DFT results

ZnCd$_{2}$MgO$_{4}$ (Pm) by DFT (r2SCAN) -> shortest distance from Mg to its first shell of neighbours 1.955 Å, longest distance from Mg to its first shell of neighbours 1.989 Å
SbVSe$_{4}$, atomically thin sheet, -1.6% uniaxial strain in its plane, at right angles to a shortest lattice vector by DFT-PBE -> density of states within about 0.2 eV of the Fermi level 0.662 states/eV per atom, largest spin moment on one atom 0.902 μB
CoLa$_{2}$O$_{4}$ (I4/mmm) by DFT-PBEsol -> density of states within about 0.2 eV of the Fermi level 0.379 states/eV per atom, spin polarisation near the Fermi level -67.04 %, largest spin moment on one atom 1.412 μB [experiment: CoLa2O4 (Cmce): ordered moment = 2.9 μB (for Co)]
Si$_{4}$CSn$_{3}$ (Pm), at 0.5 GPa by SevenNet-0 (machine-learned potential) -> volume 22.2 Å³ per atom
AlV$_{4}$Te$_{8}$ (F$\bar{4}$3m) by DFT (r2SCAN) -> net moment 0.53 μB per atom
AlScSi (P$\bar{6}$m2) by DFT-PBE -> volume 17.9 Å³ per atom
AlBN$_{2}$ (Cm), +4.5% uniaxial strain along [010], other dimensions held by DFT-PBEsol -> mean distance to the nearest neighbour 1.606 Å, shortest distance from Al to its first shell of neighbours 1.873 Å, longest distance from Al to its first shell of neighbours 2.186 Å
Pd$_{2}$LiSb (Fm$\bar{3}$m) by PW91 -> theoretical band gap 0.00 eV